{"compound": "non-crystalline Ga2O3", "system": "Ga atom (neighbours O at 1.83, 1.85, 1.86 and 1.88 Å; nearest metal Ga at 2.92 Å), defect-free, quenched sample 5", "method": "HSE06 ΔSCF on r2SCAN geometries", "remark": "not checked against measurements; a learned potential made the glass", "Ga 2p core-level shift (CLS) from the mean Ga binding energy in the pristine film [eV]": 0.39}
{"compound": "amorphous In-Ga mixed oxide with a molar In-to-Ga ratio of 1:5", "system": "Ga atom (with a share of the trapped electrons; neighbours O at 1.90, 1.91 and 1.95 Å; nearest metal Ga at 2.50 Å; 1.36 Å from the defect) at an O vacancy (charge 0; the missing O was bonded to 3 Ga; nearest metals Ga at 1.4 Å, Ga at 1.8 Å, Ga at 2.2 Å, Ga at 3.4 Å and Ga at 3.4 Å)", "method": "LAK ΔSCF on r2SCAN geometries", "remark": "not checked against measurements; a learned potential made the glass", "Ga 2p core-level shift (CLS) from the mean Ga binding energy in the pristine film [eV]": -0.47}